{"compound": "WC", "space_group": "P-6m2", "system": "Be migration by the vacancy mechanism, on C's site, paired with a vacancy of C", "method": "r2SCAN", "remark": "not checked against measurements; activation energies built on it missed their lab check", "migration energy in the (001) plane [eV]": 3.25, "upper bound on the barrier to 3D long-range migration, E_m [eV]": 4.89, "peak energy of the highest impurity–vacancy exchange step, measured from the most strongly bound impurity–vacancy pair [eV]": 0.79}